Within PBEsol on r²SCAN geometries, substitutional Ag solute on the Ru site at a coherent (111) twin boundary in cubic Ru (Fm-3m) (remark: not checked against measurements; the reference site may not be converged) is found to have a ΔE_seg (site adjacent to the fault plane, nearest position, negative = segregation favored) of 0.315 eV and an E_seg at the most stable site near the fault, negative for binding of -0.090 eV.

Within ωB97M-V//PBE0-D3(BJ), the gas-phase reaction AsMe2(SiH3) → AsMe2 + SiH3 is found to have a ΔH_diss(298 K) of the bond of 263.4 kJ/mol, a reaction free energy at 298 K and 1 bar of 216 kJ/mol, a reaction free energy at 500 K and 1 bar of 184 kJ/mol and a reaction free energy at 700 K and 1 bar of 152 kJ/mol.

A Ga atom (bonded to 4 O; 3.39 Å from the defect) at interstitial H (charge +1; as a hydroxyl; nearest metals Ga at 2.4 Å, Ga at 2.5 Å, Ga at 3.0 Å, Ga at 3.3 Å and Ga at 3.4 Å) in amorphous Ga2O3 was studied in r2SCAN meta-GGA (remark: such values missed their lab check; a learned potential made the glass), where its quadrupole interaction constant C_Q of the ⁷¹Ga nucleus equals 21.1 MHz and its quadrupole asymmetry parameter η equals 0.81.

Au_5 on O-terminated TiN(111), O filling every site of the next N layer (lowest-lying isomer found, unreacted with the support) was studied in DFT (PBEsol) (remark: the same calculation in r2SCAN+rVV10 missed its lab check; a larger cell may hold a lower, longer shape; an idealized termination), where its excess energy per atom relative to the bulk metal equals 1.44 eV and its Eb/n relative to isolated gas-phase atoms (positive = bound) equals 2.29 eV.

a single W adatom on Mo(110) with Al in a quarter of its top layer was studied in RPBE (remark: not checked against measurements; the added element's arrangement is assumed), where its ΔE_hop, easy direction equals 1.529 eV.

A Zn atom (bonded to 4 O; 2.90 Å from the defect) at interstitial H (charge -1; as H on metal; nearest metals In at 1.7 Å, In at 2.1 Å, Zn at 2.9 Å, Ga at 3.0 Å and In at 3.1 Å) in a-InGaZnO (In:Ga:Zn = 4:2:3) was studied in LAK on r²SCAN geometries (remark: such values missed their lab check; a learned potential made the glass; usually not the lowest form at this charge), where its QCC C_Q for Zn-67 equals 32.7 MHz.

the gas-phase dissociative ionization e⁻ + GeHCl → GeH⁺ + Cl + 2 e⁻ was studied in PBE0-D3(BJ)//ωB97X-D3(BJ) (remark: not checked against measurements), where its reaction threshold energy from thermochemistry at 0 K equals 11.88 eV.

Within B2GP-PLYP-D3(BJ)//ωB97X-D3(BJ), the gas-phase dissociative electron attachment e⁻ + TiMeF2 → TiF2⁻ + CH3 (remark: not checked against measurements) is found to have a reaction threshold energy from thermochemistry at 0 K of 1.72 eV.

An In atom (bonded to 5 O; 3.67 Å from the defect) at an O vacancy (charge 0; the missing O was bonded to 2 In and 2 Ga; nearest metals Ga at 1.8 Å, In at 1.8 Å, Ga at 2.2 Å, In at 2.8 Å and Ga at 3.5 Å) in amorphous In-Ga oxide (In:Ga = 1:2) was studied in LAK on r²SCAN geometries (remark: such values missed their lab check, which had only other elements; a learned potential made the glass; includes a lasting rearrangement of the glass), where its ¹¹⁵In nuclear quadrupole coupling constant (C_Q) equals 349 MHz.

Within r²SCAN+SOC, MgRh6P4 (P-6m2) (r2SCAN structure) is found to have a ρ₀λ product along a (constant mean free path approximation) of 24.4 ×10⁻¹⁶ Ω m², a (ρ₀λ)_c, constant mean free path of 24.9 ×10⁻¹⁶ Ω m² and a ρλ (constant λ, from direction-averaged σ) of 24.5 ×10⁻¹⁶ Ω m².

Within ωB97M-V//ωB97X-D3(BJ), gaseous ZnH(OtBu) (name: (tert-butoxo)hydridozinc) is found to have an energy change of the cation on relaxation from the neutral geometry of -0.38 eV.

Within r²SCAN+rVV10, Ni adatom on free-standing 1L 1H-WSe2 with one V_W point defect (adsorption minimum, atom coming from beneath the sheet) (remark: this method missed its lab check) is found to have an out-of-plane position relative to the sheet center plane of -0.23 Å.

aqueous C6H5N3 (singlet, protonated at ring N; ligand, in any protonation state: benzotriazole) was studied in B3LYP-D4/C-PCM with no outer waters, where its largest harmonic wavenumber equals 3591 cm^-1.

polar o-HfO2 co-doped on the cation sublattice with Al (3.12%) and Nb (3.12%) (σ = 0, Hf30AlNbO64 SQS (one configuration), homogeneous P reversal through P4_2/nmc) was studied in r2SCAN meta-GGA (remark: the same calculation in r2SCAN+rVV10 missed its lab check; the tetragonal structure is distorted; real films switch at far lower fields), where its intrinsic coercive field from max. dE/dP along the path, forward switching equals 14.5 MV/cm and its intrinsic Ec from the steepest slope of the path (backward) equals 13.7 MV/cm.

Within r²SCAN+rVV10 on r²SCAN geometries, an extra Bi atom in hydrogenated amorphous silicon carbonitride (SiCN:H) with 39% H (charge +3, Fermi level at mid-gap, mean over cells' lowest sites) (remark: not checked against measurements; the glass is a bond-switching model; the glass settled further in some cells) is found to have a solution energy relative to bulk Bi of 6.69 eV and a solution energy relative to a free Bi atom of 4.14 eV.

Within rev-vdW-DF2, CH3NCH adsorbed on Al/Co-terminated CoAl(110) is found to have a net adsorbate charge (Bader partitioning of the electron density) of -1.00 e, a work function shift on adsorption at 1 adsorbate per 0.91 nm² of -0.66 eV and a highest-frequency harmonic mode of the adsorbate of 3005 cm^-1.